With r²SCAN, we obtain for AlTiPt6 in P4/mmm a ρ_ph(300 K) in the ab plane of 31.36 μΩ cm, a phonon-induced electrical resistivity in the c direction at room temperature of 29.95 μΩ cm, an electron-phonon coupling strength λ of 0.279 and a mean free path l_e of conduction electrons at room temperature of 6.457 nm.

Calculations on the barium copper indium sulfide BaCu2InS4 in I222, No. 23 with GGA-PBEsol (remark: doubtful) yield a ρ_ph(300 K) in the ab plane of 116.6 μΩ cm, a phonon-induced electrical resistivity in the c direction at room temperature of 647.7 μΩ cm, an electron-phonon coupling strength λ of 0.726 and a mean free path l_e of conduction electrons at room temperature of 2.415 nm.

With r²SCAN, we obtain for the Ru-Ir compound RuIr in P3m1, No. 156 a ρ_ph(300 K) in the ab plane of 7.368 μΩ cm, a phonon-induced electrical resistivity in the c direction at room temperature of 13.40 μΩ cm, an electron-phonon coupling strength λ of 0.545 and a mean free path l_e of conduction electrons at room temperature of 6.153 nm.

Calculations on the Mg-Pt-Au compound Mg3PtAu2 in P4/mmm, No. 123 with r²SCAN yield a ρ_ph(300 K) in the ab plane of 6.389 μΩ cm, a phonon-induced electrical resistivity in the c direction at room temperature of 7.694 μΩ cm, an electron-phonon coupling strength λ of 0.334 and a mean free path l_e of conduction electrons at room temperature of 16.21 nm.

With GGA-PBEsol, we obtain for WAg in P4/nmm a ρ_ph(300 K) in the ab plane of 14.39 μΩ cm, a phonon-induced electrical resistivity in the c direction at room temperature of 24.44 μΩ cm, an electron-phonon coupling strength λ of 0.255 and a mean free path l_e of conduction electrons at room temperature of 9.829 nm.

With r²SCAN, we obtain for IrCu in P4/nmm a ρ_ph(300 K) in the ab plane of 15.25 μΩ cm, a phonon-induced electrical resistivity in the c direction at room temperature of 14.35 μΩ cm, an electron-phonon coupling strength λ of 0.315 and a mean free path l_e of conduction electrons at room temperature of 8.345 nm.

Calculations on the tantalum gallium carbide Ta2GaC in R3m, No. 160 with r²SCAN yield a ρ_ph(300 K) in the ab plane of 11.71 μΩ cm, a phonon-induced electrical resistivity in the c direction at room temperature of 64.32 μΩ cm, an electron-phonon coupling strength λ of 0.373 and a mean free path l_e of conduction electrons at room temperature of 8.625 nm.

Calculations on the Ti-Ru-Pd compound Ti4RuPd in P4/mmm, No. 123 with r²SCAN yield a ρ_ph(300 K) in the ab plane of 18.29 μΩ cm, a phonon-induced electrical resistivity in the c direction at room temperature of 31.72 μΩ cm, an electron-phonon coupling strength λ of 0.313 and a mean free path l_e of conduction electrons at room temperature of 6.830 nm.